First-principles data

Task: estimate the HSE06 on r²SCAN geometries result for an O atom (bonded to 1 In and 2 Ga at 1.93 to 2.08 Å) in a-InGaZnO₄ model prepared by cooling at 270 K/ps (quenched sample no. 3, free of defects) (remark: such values missed their lab check; a learned potential made the glass; the sign means little, as η is near 1).
Answer: nuclear quadrupole coupling constant C_Q of ¹⁷O -4.30 MHz